{"compound": "iron antimonate", "space_group": "Cmmm", "method": "r²SCAN", "maximum site-projected spin moment [Bohr magnetons]": 3.943}